| Compound | System | Functional | Remark | EB(C 1s) (adsorbate-free surface E_vac = 0, calibrated to one experimental line) [eV] |
|---|---|---|---|---|
| α-cristobalite SiO2(101) with 4.9 F per nm² | C atom (in CF2; bonded to 2 F, and to F and Si of the surface) of reacted CF2 (turned into CF3 (with F from the slab, on Si)), coverage 0.61 per nm² | HSE06 ΔSCF on r2SCAN+rVV10 geometries | its lab check passed, but had no case like this; other products may be lower | 297.84 |
| bare (0001) β-Si3N4 | C atom (bonded to H and 2 C, and to N of the surface) of intact adsorbed Ru(EtCp)2, adsorbate coverage of 0.67 per nm² | HSE06 ΔSCF on r2SCAN+rVV10 geometries | its lab check passed, but had no case like this; the surface is metastable, as it has a lower form; partly dissociated, with a bond stretched by over 18% | 291.35 |
| hydroxylated (0001) surface of α-Al2O3 with a bridging OH density of 15.3 nm⁻² | C atom (in a molecule with no bond to the surface; bonded to H, O and C) of intact adsorbed benzaldehyde, adsorbate coverage of 0.73 per nm² | PBEsol ΔSCF on r2SCAN+rVV10 geometries | its lab check passed, but had no case like this; less sure, as electrons probably drifted into a level that the hole pulls down | 291.58 |
| Si(100)-2×1 surface saturated with H–Si–Si–OH dimers, all oriented the same way within a row | C atom (bonded to 3 H and Al) of intact adsorbed AlMeCl2, adsorbate coverage of 0.85 per nm² | PBEsol ΔSCF on r2SCAN+rVV10 geometries | its lab check passed, but had no case like this; the surface is metastable, as it has a lower form | 288.31 |
| (111)-oriented bixbyite In2O3 with a bare surface | C atom (bonded to H and 2 C) of intact adsorbed acetylacetone (enol), adsorbate coverage of 0.56 per nm² | r2SCAN ΔSCF on r2SCAN+rVV10 geometries | at best metastable, as a reacted form is lower | 288.67 |
| fluorinated monoclinic HfO2(001) with 7.6 × 10¹⁴ bridging F atoms/cm² | C atom (in C4F5; bonded to 2 C, and to O of the surface) of reacted hexafluorobutadiene (split into C4F5 (on Hf and O) and F (on Hf)), adsorbate coverage of 0.95 per nm² | PBEsol ΔSCF on r2SCAN+rVV10 geometries | its lab check passed, but had no case like this; one of several forms of this termination; the surface is metastable, as it has a lower form; other products may be lower | 292.67 |